DFT results

With HSE06 on r2SCAN geometries, we obtain for an O atom (bonded to 2 Ga and 1 Zn; 2.79 Å from the defect) at an O vacancy holding two H (charge +2; as one H on metal and a hydroxyl; the missing O was bonded to 2 Ga and 1 Zn; nearest metals Ga at 1.9 Å, Ga at 2.0 Å, Zn at 2.9 Å, Ga at 3.3 Å and Ga at 3.3 Å) in non-crystalline In–Ga–Zn oxide with [In]:[Ga]:[Zn] = 1:3:2 (remark: such values missed their lab check; a learned potential made the glass) an oxygen-17 quadrupolar coupling C_Q of 5.37 MHz.

Calculations on a substitutional Al impurity at the Ge site (Al_Ge) in rutile GeO2 (minimum-energy configuration at every charge state) with r2SCAN meta-GGA (remark: not checked against measurements) yield a lowest diagonal component of the elastic dipole tensor in its principal axes, for charge state -1 and a Fermi level at the valence band edge (positive if it swells the crystal) of -2.2 eV, a median eigenvalue of P_ij for q = -1 and E_F = E_v (positive = lattice expansion) of -0.9 eV and a P_max(q = -1, E_F = E_VBM), largest eigenvalue of the elastic dipole tensor (positive = expansion) of 2.0 eV.

With ωB97M-V//ωB97X-D3(BJ), we obtain for the gas-phase electron-impact dissociative ionization CFBrI + e⁻ → Br⁺ + CFI + 2e⁻ (remark: not checked against measurements) a reaction threshold energy from thermochemistry at 0 K of 13.68 eV.

With rev-vdW-DF2, we obtain for the reaction Ru(C6H6)(chd)(g) + 5 CH3CH(CH3)OH(g) → Ru(s) + 5 CH3C(CH3)O(g) + 6 C2H4(g) (chd: 1,3-cyclohexadiene) (remark: this method missed its lab check, putting depositions too far uphill) a reaction energy from total electronic energies of 4.04 eV, a reaction free energy at 200 °C with each gas at 1 bar of -1.16 eV, a reaction free energy at 300 °C with each gas at 1 bar of -2.11 eV and a reaction free energy at 400 °C with each gas at 1 bar of -3.05 eV.

With ωB97M-V//r2SCAN+rVV10, we obtain for the reaction C6H6N* + H2 → aniline + H* at a full inhibitor layer of aniline (bound by aniline + OH* → C6H6N* + H2O; 4.2 per nm²) on amorphous HfO2 surface with an OH density of 6.7 nm⁻² (1.19 nm² supercell) (remark: r2SCAN+rVV10 missed its lab check on layers' densities and losses; one patch of a glass that a learned potential made) a reaction energy with the products still adsorbed, referenced to the separated reactants of 0.76 eV, an overall energy change of reaction from isolated reactants to isolated products of 1.56 eV and a desorption energy E_des of the gas-phase product of 0.81 eV.

Calculations on an O vacancy in the near-interface region of amorphous Al2O3 on (001)-oriented bixbyite In2O3 (0.0 Å into the bixbyite In2O3 from interface 1, total charge 0, reaction: the O vacancy + H2 → 2 H on its cations) with HSE06 hybrid DFT (remark: one path at one site in one model; not checked against measurements) yield an E_IS − E(site⁰) − E(H2, gas) of 0.31 eV, an E_TS relative to neutral site + H2(g) of 1.19 eV and a formation energy of the final state from the neutral site and gas-phase H2 of 0.20 eV.

Calculations on HfCp2Me2 adsorbed on Mo(110), with half a layer of O in threefold hollows (2×1) (coverage 0.89 × 10¹⁴ cm⁻², molecular state) with r2SCAN+rVV10 (remark: at best metastable, as a reacted form is lower in r2SCAN+rVV10) yield a total Bader charge summed over the adsorbate atoms, net of nuclear charge of 0.25 e and an adsorption-induced work function change of -1.95 eV.

With TASK, we obtain for oxygen vacancy near the Al2O3/Al0.25Ga0.75N(0001) interface (1.1 Å inside the a-Al2O3 layer, measured from interface 2 with the N-face (000-1) of Al0.25Ga0.75N, site bonded to 3 Al atoms) (remark: one site in one model; a metastable level in HSE06; the glass itself may hold the carrier; the defect moves or rebonds away from this site; the same calculation in HSE06 missed its lab check) a +1/0 CTL relative to the Al0.25Ga0.75N VBM of 0.97 eV.